Computed values

a free-standing (201) film of 7 cation layers cut from antipolar orthorhombic (Pbca) Hf0.5Zr0.5O2, indexed on a 10.0 × 5.2 × 5.1 Å cell, Hf and Zr in alternate planes, bare by PBEsol on r2SCAN+rVV10 geometries (remark: not checked against measurements) => surface energy per unit area (mean of both faces) 1.51 J/m², energy above the bulk monoclinic (P21/c) polymorph 543.8 meV per cation, E(parent bulk) − E(monoclinic P21/c bulk) 40.9 meV per cation, magnitude of the vacuum-level offset between the two faces 0.04 eV
a free-standing (-111) film of 5 cation layers cut from monoclinic (P21/c) HfO2, 2×1 cell, bare by r2SCAN+rVV10 (remark: not checked against measurements) => surface energy per unit area (mean of both faces) 1.50 J/m², energy above the bulk monoclinic (P21/c) polymorph 409.2 meV per cation, magnitude of the vacuum-level offset between the two faces 0.00 eV
a free-standing (001) film of 6 cation layers cut from monoclinic (P21/c) ZrO2, with 2 HF taken up on each face per 27 Å² cell by r2SCAN+rVV10 (remark: not checked against measurements) => surface energy per unit area (mean of both faces, relative to the crystal and free HF at 0 K) -0.68 J/m², E − E_ref (ref.: bulk monoclinic P21/c with isolated HF at 0 K) -189.0 meV per cation, [E(slab + n HF) − E(bare slab) − n E(HF)]/n -2.096 eV